| crystal | case | functional | remark | molecular adsorption energy (negative if bound) [eV] |
|---|---|---|---|---|
| amorphous HfO₂ film surface with an areal OH density of 6.7/nm² | HfCl4 adsorbed on a full inhibitor layer of pivalic acid (bound by tBuCOOH + OH* → C5H9O2* + H2O; 3.3 per nm²), less one molecule per cell,, A = 1.19 nm² per cell | ωB97M-V//r2SCAN+rVV10 | not checked against measurements; includes a rearrangement of the surface; one patch of a glass that a learned potential made | -2.12 |